{"compound": "monoclinic InSbSeS₂", "space_group": "P2₁/m, no. 11", "method": "r2SCAN+SOC", "spin-orbit-induced spin splitting in the valence band [meV]": 0.00, "valence-band spin-splitting constant [eV Å]": 0.00, "energy separation of the spin-split conduction bands [meV]": 0.00, "spin-splitting parameter α of the conduction band [eV Å]": 0.00}
{"compound": "C4H6N8O8", "space_group": "P21", "method": "r2SCAN+SOC", "spin-orbit-induced spin splitting in the valence band [meV]": 0.00, "energy separation of the spin-split conduction bands [meV]": 0.00}
{"compound": "monoclinic YKSiSe₄", "space_group": "P2₁, no. 4", "method": "r2SCAN+SOC", "spin-orbit-induced spin splitting in the valence band [meV]": 7, "valence-band spin-splitting constant [eV Å]": 0.11, "energy separation of the spin-split conduction bands [meV]": 3}
{"compound": "orthorhombic SrCsI₃", "space_group": "Cmcm, no. 63", "method": "r2SCAN+SOC", "spin-orbit-induced spin splitting in the valence band [meV]": 0.00, "valence-band spin-splitting constant [eV Å]": 0.00, "energy separation of the spin-split conduction bands [meV]": 0.00, "spin-splitting parameter α of the conduction band [eV Å]": 0.00}
{"compound": "orthorhombic AuYSrTe₃", "space_group": "Cmcm, no. 63", "method": "r2SCAN+SOC", "spin-orbit-induced spin splitting in the valence band [meV]": 0.00, "valence-band spin-splitting constant [eV Å]": 0.00, "energy separation of the spin-split conduction bands [meV]": 0.00, "spin-splitting parameter α of the conduction band [eV Å]": 0.00}
{"compound": "orthorhombic ordered Na₂AuSb₀.₅As₀.₅", "space_group": "Amm2, no. 38", "method": "r2SCAN+SOC", "spin-orbit-induced spin splitting in the valence band [meV]": 0.00, "energy separation of the spin-split conduction bands [meV]": 5, "spin-splitting parameter α of the conduction band [eV Å]": 0.24}
{"compound": "orthorhombic ordered Hg₀.₅Zn₀.₅Se", "space_group": "Pnma, no. 62", "method": "r2SCAN+SOC", "spin-orbit-induced spin splitting in the valence band [meV]": 0.00, "valence-band spin-splitting constant [eV Å]": 0.00, "energy separation of the spin-split conduction bands [meV]": 0.00, "spin-splitting parameter α of the conduction band [eV Å]": 0.00}
{"compound": "triclinic LiAsSe₂", "space_group": "P1, no. 1", "method": "r2SCAN+SOC", "spin-orbit-induced spin splitting in the valence band [meV]": 56, "valence-band spin-splitting constant [eV Å]": 0.44, "energy separation of the spin-split conduction bands [meV]": 44}
{"compound": "RuSbAs", "space_group": "P21/c", "method": "r2SCAN+SOC", "spin-orbit-induced spin splitting in the valence band [meV]": 0.00, "valence-band spin-splitting constant [eV Å]": 0.00, "energy separation of the spin-split conduction bands [meV]": 0.00, "spin-splitting parameter α of the conduction band [eV Å]": 0.00}
{"compound": "orthorhombic PdLiNaSe₂", "space_group": "Cmc2₁, no. 36", "method": "r2SCAN+SOC", "spin-orbit-induced spin splitting in the valence band [meV]": 6, "valence-band spin-splitting constant [eV Å]": 0.10, "energy separation of the spin-split conduction bands [meV]": 8}
{"compound": "Ga2ZrCl6", "space_group": "P21/c", "method": "r2SCAN+SOC", "spin-orbit-induced spin splitting in the valence band [meV]": 0.00, "valence-band spin-splitting constant [eV Å]": 0.00, "energy separation of the spin-split conduction bands [meV]": 0.00, "spin-splitting parameter α of the conduction band [eV Å]": 0.00}
{"compound": "KBiCl4", "space_group": "C2/c", "method": "r2SCAN+SOC", "spin-orbit-induced spin splitting in the valence band [meV]": 0.00, "valence-band spin-splitting constant [eV Å]": 0.00, "energy separation of the spin-split conduction bands [meV]": 0.00, "spin-splitting parameter α of the conduction band [eV Å]": 0.00}
{"compound": "Ca3PbH2", "space_group": "Cmcm", "method": "r2SCAN+SOC", "spin-orbit-induced spin splitting in the valence band [meV]": 0.00, "valence-band spin-splitting constant [eV Å]": 0.00, "energy separation of the spin-split conduction bands [meV]": 0.00, "spin-splitting parameter α of the conduction band [eV Å]": 0.00}
{"compound": "rhombohedral TiRaF₆", "space_group": "R3̄m, no. 166", "method": "r2SCAN+SOC", "spin-orbit-induced spin splitting in the valence band [meV]": 0.00, "valence-band spin-splitting constant [eV Å]": 0.00, "energy separation of the spin-split conduction bands [meV]": 0.00, "spin-splitting parameter α of the conduction band [eV Å]": 0.00}
{"compound": "Na2Nb4O11", "space_group": "Cc", "method": "r2SCAN+SOC", "spin-orbit-induced spin splitting in the valence band [meV]": 0.00, "valence-band spin-splitting constant [eV Å]": 0.08, "energy separation of the spin-split conduction bands [meV]": 0.00, "spin-splitting parameter α of the conduction band [eV Å]": 0.07}
{"compound": "triclinic C₁₃H₁₀CdCl₂N₆", "space_group": "P1̄, no. 2", "method": "r2SCAN+SOC", "spin-orbit-induced spin splitting in the valence band [meV]": 0.00, "valence-band spin-splitting constant [eV Å]": 0.00, "energy separation of the spin-split conduction bands [meV]": 0.00, "spin-splitting parameter α of the conduction band [eV Å]": 0.00}
{"compound": "tetragonal In₂Se₂S", "space_group": "I4₁md, no. 109", "method": "r2SCAN+SOC", "spin-orbit-induced spin splitting in the valence band [meV]": 0.00, "energy separation of the spin-split conduction bands [meV]": 2, "spin-splitting parameter α of the conduction band [eV Å]": 0.19}
{"compound": "trigonal K₃LuP₂O₈", "space_group": "P3̄, no. 147", "method": "r2SCAN+SOC", "spin-orbit-induced spin splitting in the valence band [meV]": 0.00, "valence-band spin-splitting constant [eV Å]": 0.00, "energy separation of the spin-split conduction bands [meV]": 0.00, "spin-splitting parameter α of the conduction band [eV Å]": 0.00}
{"compound": "triclinic C₄₈H₂₀Cl₄", "space_group": "P1̄, no. 2", "method": "r2SCAN+SOC", "spin-orbit-induced spin splitting in the valence band [meV]": 0.00, "valence-band spin-splitting constant [eV Å]": 0.00, "energy separation of the spin-split conduction bands [meV]": 0.00, "spin-splitting parameter α of the conduction band [eV Å]": 0.00}
{"compound": "rhombohedral CuNa₃Se₂", "space_group": "R3̄c, no. 167", "method": "r2SCAN+SOC", "spin-orbit-induced spin splitting in the valence band [meV]": 0.00, "valence-band spin-splitting constant [eV Å]": 0.00, "energy separation of the spin-split conduction bands [meV]": 0.00, "spin-splitting parameter α of the conduction band [eV Å]": 0.00}
{"compound": "trigonal V₂Tl₄O₇", "space_group": "P3̄m1, no. 164", "method": "r2SCAN+SOC", "spin-orbit-induced spin splitting in the valence band [meV]": 0.00, "valence-band spin-splitting constant [eV Å]": 0.00, "energy separation of the spin-split conduction bands [meV]": 0.00, "spin-splitting parameter α of the conduction band [eV Å]": 0.00}
{"compound": "monoclinic SnLi₂Cs₂Br₆", "space_group": "C2/m, no. 12", "method": "r2SCAN+SOC", "spin-orbit-induced spin splitting in the valence band [meV]": 0.00, "valence-band spin-splitting constant [eV Å]": 0.00, "energy separation of the spin-split conduction bands [meV]": 0.00, "spin-splitting parameter α of the conduction band [eV Å]": 0.00}
{"compound": "monoclinic C₃₂H₂₄N₂O₈Rh₂", "space_group": "C2/m, no. 12", "method": "r2SCAN+SOC", "spin-orbit-induced spin splitting in the valence band [meV]": 0.00, "valence-band spin-splitting constant [eV Å]": 0.00, "energy separation of the spin-split conduction bands [meV]": 0.00, "spin-splitting parameter α of the conduction band [eV Å]": 0.00}
{"compound": "Al2TeS2", "space_group": "I41md", "method": "r2SCAN+SOC", "spin-orbit-induced spin splitting in the valence band [meV]": 70, "energy separation of the spin-split conduction bands [meV]": 12, "spin-splitting parameter α of the conduction band [eV Å]": 0.33}